compound & space group & case & functional & remark & result \\
\hline
zinc blende ZnSe & - & N_{Se}-Cl_{Se} associate, charge 0, atom: Cl with 4 Zn at 2.52 to 3.16 Å, part of the defect & r2SCAN ΔSCF & such values missed their lab check, which had only other elements & Cl 2p binding energy minus that of chlorine substituting for selenium in charge state +1 -0.42 eV; Cl 2p BE shift due to initial-state effects, relative to the Cl-on-Se defect at q = +1 -0.48 eV; final-state component of the Cl 2p CLS (vs. Cl_Se with q = +1) 0.06 eV \\
monoclinic gallium oxide & - & Mg_{Ga}-Cl_{O} associate, charge 0, on the Ga site with 6 O at 1.94 to 2.07 Å and the O site with 3 Ga at 1.84 to 1.94 Å, atom: Cl with 2 Ga at 2.24 to 2.38 Å, 1 Mg at 2.40 Å and 3 O at 2.84 to 2.87 Å, part of the defect & r2SCAN ΔSCF & such values missed their lab check, which had only other elements & Cl 2p binding energy minus that of chlorine substituting for oxygen in charge state +1 -0.45 eV; Cl 2p BE shift due to initial-state effects, relative to the Cl-on-O defect at q = +1 -0.59 eV; final-state component of the Cl 2p CLS (vs. Cl_O with q = +1) 0.14 eV \\
baddeleyite (zirconia) & - & Ga_{Zr}-Cl_{O} associate, charge 0, on the O site with 3 Zr at 2.05 to 2.16 Å, atom: Cl with 1 Ga at 2.31 Å, 2 Zr at 2.49 to 2.53 Å and 7 O at 2.70 to 2.97 Å, part of the defect & HSE06 ΔSCF on r2SCAN geometries & such values missed their lab check, which had only other elements & Cl 2p binding energy minus that of chlorine substituting for oxygen in charge state +1 -0.40 eV \\
2H-MoS2 & P63/mmc & Cl on S's site next to Se on S's site, 2H polytype, at the measured lattice, charge +1, atom: Cl with 3 Mo at 2.46 Å, part of the defect & HSE06 ΔSCF on r2SCAN geometries & such values missed their lab check, which had only other elements & Cl 2p binding energy minus that of chlorine substituting for sulfur in charge state +1 0.04 eV \\